Calculated properties

| compound | space group | system | method | remark | result |
|---|---|---|---|---|---|
| Pca2_1 ZrO2 (100) slab in vacuum (6 cation layers) | - | 1 × 2 surface unit cell, both faces bare, polar direction [001] | r2SCAN+rVV10 | not checked against measurements | spacing between cation layers 1 and 2 (counted from the surface, mean of both faces) 2.670 Å; spacing between cation layers 2 and 3 (counted from the surface, mean of both faces) 2.660 Å; spacing between cation layers 3 and 4 (counted from the surface, mean of both faces) 2.653 Å |
| polar Pca2₁ Hf0.5Zr0.5O2 containing Dy on 18.8% of cation sites together with compensating O-site vacancies on 4.69% of O sites | - | cell and ions relaxed to zero stress, single Hf13Zr13Dy6O61 SQS cell | r2SCAN | not checked against measurements; the polar phase is strongly distorted; a more distorted form of the stress-free polar phase is lower | lattice constant a 5.259 Å; lattice constant b 5.142 Å; lattice constant c 5.153 Å |
| F on O's site in a stack of amorphous SiO2 between Ru(0001) electrodes with 1.1 more O per nm² | - | 2.4 Å from the electrode's outer plane at interface 1, at a site bonded to 1 Ru + 1 Si, 10.5×10¹³ per cm² | r2SCAN | one site in one model; only its sign was checked against measurements | shift of the electron barrier (positive if the effective work function rises) -0.45 eV |
| MeSO3H adsorbed on bare θ-TaN(0001), ending in Ta | - | coverage 1.12 per nm², reacted: split into CH3 (on Ta), S (on Ta), 2 × O (on Ta) and OH (on Ta), 1 S-C and 3 S-O bonds opened | rev-vdW-DF2 | the same calculation in r2SCAN+rVV10 missed its lab check; the surface is metastable, as it has a lower form; other products may be lower | reactive adsorption energy from the gas (negative if exothermic) -15.51 eV |
| gaseous Sc(NH2)⁻ | - | anion of: amidoscandium | ωB97M-V//ωB97X-D3(BJ) | - | ground-state spin multiplicity 2 |
| monoclinic hafnium dioxide | - | interstitial iron atom, charge 0, spin 1, about C1 symmetry, nucleus: O with 1 Fe at 2.04 Å and 4 Hf at 2.16 to 2.32 Å, 2.04 Å from the atom with the most spin | r2SCAN on HSE06 geometries | - | quadrupole coupling eQVzz/h of ¹⁷O -2.18 MHz; net spin on the atom (in its Voronoi cell) 0.003 electrons |
| amorphous oxide of In and Zn in the atomic ratio 1:1 | - | Zn atom (bonded to 4 O; 3.54 Å from the defect) at an O vacancy (charge 0; the missing O was bonded to 2 In and 1 Zn; nearest metals In at 1.7 Å, Zn at 1.7 Å, In at 1.8 Å, Zn at 3.4 Å and Zn at 3.5 Å) | r2SCAN | not checked against measurements; a learned potential made the glass; with the core hole its sign may differ | initial-state Zn 1s binding-energy shift (relative to its element's mean in the defect-free film) -0.20 eV; initial-state Zn 1s binding-energy shift (relative to the same atom without the defect) -0.01 eV |
| peroxide-type STH defect (q = +2) in a-InGaZnO4 (low density, 4.75 g cm⁻³) | - | on atoms within a few Å of an O site at the top of the valence band, originally bonded to Zn at 2.00 Å, Zn at 2.07 Å, Zn at 2.18 Å, In at 2.20 Å, Fermi level at the conduction band minimum, against the perfect film | r2SCAN | a learned potential made the glass; not checked against measurements, and a related check on crystals missed; one site in one model; the holes would rather be in the valence band | formation energy (charge +2) 3.78 eV |
| the reaction Mo(CO)6* + O* → Mo(CO)5* + CO2* on Mo(110) | - | - | optB88-vdW//rev-vdW-DF2 | the same calculation in rev-vdW-DF2 missed its lab check; a lower path, on which other bonds change too, may exist | activation barrier from the separately adsorbed reactants 1.68 eV |
| YAgPb | P-62m | crystal structure from r2SCAN | HSE06 + Boltzmann transport with a constant relaxation time | the same calculation in r2SCAN missed its lab check on Hall coefficients for a constant mean free path; so anisotropic that a polycrystal's value can lie far from the mean | ordinary weak-field Hall coefficient at 295 K (negative if electron-like) (field along a) -64.7 ×10⁻¹⁰ m³/C; ordinary weak-field Hall coefficient at 295 K (negative if electron-like) (field along c) 229 ×10⁻¹⁰ m³/C; ordinary weak-field Hall coefficient at 295 K (negative if electron-like) (averaged over directions) 33.1 ×10⁻¹⁰ m³/C |
| C vacancy near the interface of SiO2 on 4H-SiC(11-20) | - | 0.8 Å into the 4H-SiC from interface 2, at a site bonded to 1 O + 3 Si | TASK | one site in one model; a metastable level in HSE06; the defect moves or rebonds away from this site; includes a wider rearrangement of the stack; the same calculation in HSE06 missed its lab check | transition level above valence band of 4H-SiC (+1/0) 1.82 eV |
| chlorine-modified β-Si3N4(10-10), obtained from the clean surface by replacing 0.8 N/nm² with 3 Cl apiece | - | surface unit cell of 1.32 nm² | HSE06//r2SCAN+rVV10 | a rebuilt layer, which a real surface needn't reach | highest occupied level of the slab's upper half (relative to vacuum) -6.98 eV; lowest unoccupied level of the slab's upper half (relative to vacuum) -2.65 eV |